Computed values

DFT-r2SCAN run on Mo diffusion along the (21-31) twin boundary in hcp Ru (remark: this method missed its lab check) finished: solute segregation energy from the preferred site in bulk ruthenium (negative for binding) = -0.32 eV